DFT-PBEsol run on orthorhombic YIr₂B₂ (Fddd) finished: energy of formation = -0.74 eV per atom